Calculated properties

* monoclinic TlPO3 (#14): r²SCAN mean phonon frequency (Tl) 43 cm-1, mean phonon frequency (P) 617 cm-1, mean phonon frequency (O) 495 cm-1
* orthorhombic Ca2Si (Pnma): r²SCAN vibrational free energy (50 K) 32 meV/atom, vibrational free energy (100 K) 28 meV/atom, vibrational free energy (200 K) 11 meV/atom, vibrational free energy (298 K) -18 meV/atom, vibrational free energy (600 K) -148 meV/atom, vibrational free energy (1000 K) -380 meV/atom
* GaSiSe3 (P-31m): HSE electronic permittivity 8.07, refractive index 2.84, birefringence 0.728, reflectance below the gap 0.230, electronic polarisability 19.3 Å³ per formula unit
* wurtzite-kesterite ZnCu2SiS4, Zn 2p3/2 photoelectron line: HSE binding energy from the valence band top 1018.68 eV
* tetragonal Bi2ErO4Br (#123): r²SCAN + SOC undoped Seebeck coefficient (900 K) -538 μV/K
* monoclinic CdAg2SiTeS3 (#8): r²SCAN highest polar longitudinal frequency 523 cm-1
* triclinic C14H24Ag2F4O4S4 (#2), electron transport: HSE06 + SOC (remark: The electrons are so heavy that they may hop rather than move in bands, which the calculation assumes) highest power factor over relaxation time (300 K) 4.8 ×10¹⁰ W/(m K² s), highest power factor over relaxation time (600 K) 4.0 ×10¹⁰ W/(m K² s), highest power factor over relaxation time (900 K) 3.7 ×10¹⁰ W/(m K² s)
* trigonal PtP2O6F2 (#147), 300 K: r²SCAN+rVV10 frequency below which heat is carried (50%) 48 cm-1, frequency below which heat is carried (90%) 111 cm-1